Computed values

HSE06 with spin-orbit coupling where it matters, averaged at 300 K, over all directions gives Mg2CaAsP (Pnma, No. 62) an average hole effective mass (HSE06) of 0.81 m_0.
r2SCAN+rVV10 gives Sn11Mg4Te16 (100) (P4/mmm, No. 123) an E_surf of 0.31 J m-2.
r2SCAN+rVV10 gives Sr2C13O2 (P321) a volume per atom of 12.1 Å^3/atom.
r2SCAN+U gives 2H-CuYO2 (P63/mmc, No. 194) a formation enthalpy of -2.67 eV/atom.
r2SCAN meta-GGA gives LaScB2O6 (R-3, No. 148) an elastic shear modulus of 51 GPa and an elastic modulus of 138 GPa.
r2SCAN+rVV10 predicts that Na2Pt(OH)6 (P-3) has a formation enthalpy of -1.22 eV/atom.
r2SCAN meta-GGA gives Fe2MnB3 (Cmcm, No. 63) a maximum local magnetic moment of 2.23 μB, a saturation magnetic polarisation J_s of 1.47 T, a spin polarization ratio at the Fermi energy (absolute value) of 28 % and an energy change from FM to the most stable non-FM ordering of 20 meV per magnetic atom.
r2SCAN meta-GGA gives Mg2TeS (I-42d, No. 122) a formation enthalpy of -1.32 eV/atom.